| crystal | symmetry | system | method | result |
|---|---|---|---|---|
| ZrSiO4 | I41/amd | Re on Si's site | r2SCAN | Bader charge of the Re atom (defect charge +3) 2.99 e; Bader charge of the Re atom (defect charge +2) 2.71 e; Bader charge of the Re atom (defect charge +1) 2.43 e; Bader charge of the Re atom (defect charge 0) 2.11 e; Bader charge of the Re atom (defect charge -3) 1.11 e; Bader charge of the Re atom (defect charge -5) 0.38 e |
| tetragonal TiPbO3 | - | Re_Ti center | r2SCAN | Bader charge of the Re atom (defect charge +3) 3.08 e; Bader charge of the Re atom (defect charge +2) 2.84 e; Bader charge of the Re atom (defect charge +1) 2.58 e; Bader charge of the Re atom (defect charge 0) 2.31 e |